(001) surface of CuCl2, top Cu atom (originally bonded to 4 Cl) carrying 1 DME (DME = 1,2-dimethoxyethane), surface unit cell of 1.67 nm² by r2SCAN+rVV10 (remark: a lower magnetic state may exist; a state may be metastable) → Bader charge of the Cu atom 1.07 e, total Bader charge of the ligands 0.10 e, outward displacement of the Cu atom 1.46 Å, length of the Cu atom's shortest bond to the surface 2.25 Å, number of the Cu atom's remaining bonds to the surface 4